[r²SCAN+rVV10] Pca2_1 HfO2 (011) slab in vacuum (8 cation layers), polar axis along c, under +3% biaxial strain, clean surfaces labeled by the as-cut polarization (remark: not checked against measurements; the film left that phase as it relaxed, and what it became depends on the search): cation interlayer distance d_1,2, counted from the positive polar face = 1.033 Å, cation interlayer distance d_2,3, counted from the positive polar face = 2.519 Å, cation interlayer distance d_3,4, counted from the positive polar face = 1.161 Å, cation interlayer distance d_4,5, counted from the positive polar face = 2.438 Å, cation interlayer distance d_5,6, counted from the positive polar face = 1.161 Å, cation interlayer distance d_6,7, counted from the positive polar face = 2.518 Å
[r²SCAN+rVV10] a free-standing (111) film of 5 cation layers cut from polar orthorhombic (Pca21) Hf0.5Zr0.5O2, polar axis c, Hf and Zr in alternate planes, with 1 × (NH2⁻ added on the positive face and H⁺ added on the negative face) per 45 Å² cell (remark: not checked against measurements): cation interlayer distance d_1,2, counted from the positive polar face = 2.966 Å, cation interlayer distance d_2,3, counted from the positive polar face = 2.940 Å, cation interlayer distance d_3,4, counted from the positive polar face = 2.949 Å, cation interlayer distance d_4,5, counted from the positive polar face = 2.936 Å